Computed values

orthorhombic Fe$_2$WMoS$_8$ (space group Imm2) was studied in DFT-LDA, where its net magnetic moment equals 0.2 μB per atom.

Within DFT (r2SCAN), orthorhombic AgCu$_2$MnSe$_4$ (space group Fmm2) is found to have a net magnetic moment of 0.3 μB per atom.

Within DFT (PBEsol), cubic Ni$_3$Ag (space group Pm-3m) is found to have a net magnetic moment of 0.4 μB per atom.

Within HSEsol, trigonal NiPtF$_6$ (space group P312) is found to have a net magnetic moment of 0.2 μB per atom. Measurements on NiPtF6 (phase not stated) find a saturation moment per atom of 0.138 μB (4.2 K).